DFT results

Crystal & Space group & Case & Functional & Remark & Result & expt. \\
\hline
rhombohedral CsRb2WO3F3 & R3, #146 & - & PET-OMat-S (machine-learned potential) & - & mean atomic volume 20.8 Å³ per atom & - \\
tetragonal SrMgO2 & P4/nmm, #129 & - & SevenNet-l3i5 (machine-learned potential) & without LO-TO splitting & highest optical phonon frequency at Γ 594 cm⁻¹ & - \\
trigonal Ni2AgCuIn2 & P3m1, #156 & - & r2SCAN & - & length of lattice vector a 4.355 angstrom; lattice parameter c 5.504 angstrom; theoretical density 9.523 g/cm3; mean nearest-neighbour (NN) spacing 2.614 angstrom; shortest Cu nearest-neighbour distance 2.546 angstrom; maximum first-shell bond length around copper 3.217 angstrom & - \\
RbLiZnF6 & P312 & - & LDA+U & doubtful: a missing or small moment may come from starting with too little spin, or none & DOS near EF (about ±0.2 eV) 1.511 states/eV per atom & - \\
NaLiSn2Br6 & R3 & - & r2SCAN & - & mean atomic volume 32.5 Å³ per atom & - \\
tetragonal zirconium oxide & - & +3% uniaxial strain along [100] & PBEsol & - & lowest zone-centre optic mode frequency (negative when imaginary) -37.65 cm⁻¹ & - \\
rutile vanadium(IV) oxide & - & at 5 GPa & r2SCAN+SOC & - & calculated bandgap 0.00 eV & VO2 (monoclinic) at ambient pressure: band gap 0.7 eV (semiconducting phase below 67 C) \\
Rb3OI & Pm-3m & - & revTPSS & - & effective mass of electrons 0.31 m₀ & - \\
cubic Cs2NaIrCl6 & Fm-3m, #225 & - & MACE-MPA-0+D3(BJ) (machine-learned potential) & - & heat of formation -1.60 eV per atom & - \\
hexagonal TiTa2AlC2 & P63/mmc, #194 & - & PBEsol & - & phonon-limited in-plane resistivity ρab at room temperature 14.90 micro-ohm cm; phonon resistivity ρph parallel to c at room temperature 48.42 micro-ohm cm; EPC constant λ 0.247; mean free path le of conduction electrons at room temperature 10.58 nm & - \\
monoclinic ScHfTi2C4 & P2/m, #10 & - & PBEsol & - & bulk elastic modulus 233 GPa & - \\
hexagonal PbGe & P63mc, #186 & - & PBEsol & without LO-TO splitting & highest optical phonon frequency at Γ 186 cm⁻¹ & - \\
trigonal CaBeZnTe3 & P3m1, #156 & - & PBEsol & doubtful: the cell is unstable against strain in DFT & elastic modulus C11 56.06 GPa; elastic modulus C12 30.01 GPa; elastic modulus C13 25.14 GPa; elastic modulus C33 97.97 GPa; elastic modulus C44 -49.14 GPa & - \\
Ca2Cu4SeS3 & Cm & - & DD-RSH-CAM & - & calculated bandgap 2.70 eV & - \\
rhombohedral InGa2Te2 & R3m, #160 & - & HSE06 & - & calculated bandgap 0.00 eV & - \\
monoclinic RbFeS2 & C2/c, #15 & on the lattice of RbFeSe2 & LDA & - & calculated bandgap 0.31 eV & - \\